transition-state theory on rev-vdW-DF2//r2SCAN+rVV10 predicts that the reaction Hf(NMe2)4 → HfC8H24N4(H)* (in which the surface's O-H bond parts, with what it took from the surface in brackets; Hf(NMe2)4 = tetrakis(dimethylamido)hafnium) at a full inhibitor layer of phenylphosphonic acid (bound by PhPO3H2 + OH* → PC6H5O3* + H* + H2O; 3.3 per nm²) on non-crystalline HfO2 with 6.7 surface OH groups per square nanometer (supercell area 1.19 nm², p_gas = 10 Pa) (remark: not checked against measurements; one patch of a glass that a learned potential made; with estimated vibrations) has a log10 of the rate constant of the reaction from the adsorbed state in s⁻¹ (250 °C) of -2.8.
r2SCAN+rVV10 gives the reaction RuCpEt(CO)2 → Ru(C5H5)(CO)2* + Et* (RuCpEt(CO)2 = dicarbonyl(cyclopentadienyl)(ethyl)ruthenium) at a full inhibitor layer of bis(dimethylamino)dimethylsilane (bound by SiMe2(NMe2)2 → SiC4H12N* + C2H6N*; 1.1 per nm²) on TiN (100), bare (1.78 nm² surface unit cell) (remark: its electronic state is in doubt; other bonds change too; the inhibitors move aside, over an unknown barrier) a reacting Ru-C distance at the transition state of 3.00 Å and a reacting C-Ti distance at the transition state of 2.77 Å.